Simulation summary

Task: estimate the rev-vdW-DF2 on r2SCAN+rVV10 geometries result for one Cl2 molecule on free-standing monolayer h-BN with a six-atom hole (one ring) whose 6 rim atoms each carry one H (remark: r2SCAN+rVV10 missed its lab check on the few such cases measured; bonds of the sheet break open; the molecule pulls one of the sheet's atoms from its place; HCl comes free of the sheet; one such state, which may not be the lowest).
Answer: energy relative to the free gas (dissociated) -2.46 eV

Task: estimate the rev-vdW-DF2 on r2SCAN+rVV10 geometries result for one Ne atom on free-standing monolayer 1H-MoS2 with O in place of one S of the upper face (remark: r2SCAN+rVV10 missed its lab check on the few such cases measured; bonds of the sheet break open; new bonds form within the sheet; partly strain, at r2SCAN+rVV10's lattice constant).
Answer: potential energy at the permeation saddle point relative to infinite gas–sheet separation 8.43 eV

Q: What does rev-vdW-DF2 on r2SCAN+rVV10 geometries give for one HF molecule on free-standing graphene with a divacancy (remark: r2SCAN+rVV10 missed its lab check on the few such cases measured; bonds of the sheet break open; one such state, which may not be the lowest)?
A: The energy relative to the free gas (dissociated and chemisorbed) is -1.04 eV.

Task: estimate the rev-vdW-DF2 on r2SCAN+rVV10 geometries result for H2O/SiO2 (single molecule on a pristine free-standing hexagonal bilayer) (remark: r2SCAN+rVV10 missed its lab check on the few such cases measured; partly strain, at r2SCAN+rVV10's lattice constant).
Answer: potential energy at the permeation saddle point relative to infinite gas–sheet separation 0.21 eV, energy barrier Eb for crossing the membrane from the physisorption well 0.359 eV and ΔE‡ (in-pore well → highest point of the path through) 0.46 eV

Q: What does rev-vdW-DF2 on r2SCAN+rVV10 geometries give for a free-standing h-BN monolayer with one B vacancy and one He atom on its surface (remark: r2SCAN+rVV10 missed its lab check on the few such cases measured; partly strain, at r2SCAN+rVV10's lattice constant)?
A: The potential energy at the permeation saddle point relative to infinite gas–sheet separation is 1.95 eV and the energy barrier Eb for crossing the membrane from the physisorption well is 1.98 eV.

Task: estimate the r2SCAN+rVV10 result for one Ar atom on free-standing monolayer h-BN with a ten-atom hole (two fused rings) whose 8 rim atoms each carry one H (the relaxed defect's two sides differ, and one is called the upper) (remark: r2SCAN+rVV10 missed its lab check on the few such cases measured).
Answer: potential energy at the permeation saddle point relative to infinite gas–sheet separation 0.238 eV, adsorption energy (in its physisorption well on the upper side, negative if bound) -0.107 eV and barrier to pass through the sheet from its physisorption well on the upper side 0.34 eV

Task: estimate the HSE06-D3(BJ) on r2SCAN+rVV10 geometries result for an isolated Ar atom on a freestanding graphene monolayer with a single C vacancy defect (remark: r2SCAN+rVV10 missed its lab check on the few such cases measured; partly strain, at r2SCAN+rVV10's lattice constant).
Answer: potential energy at the permeation saddle point relative to infinite gas–sheet separation 9.27 eV and energy barrier Eb for crossing the membrane from the physisorption well 9.37 eV

Q: What does RPBE-D3(0) on r2SCAN+rVV10 geometries give for one H2 molecule on free-standing monolayer 1H-MoS2 with one Mo vacancy (remark: r2SCAN+rVV10 missed its lab check on the few such cases measured; one such state, which may not be the lowest)?
A: The energy relative to the free gas (dissociated and chemisorbed) is -0.87 eV.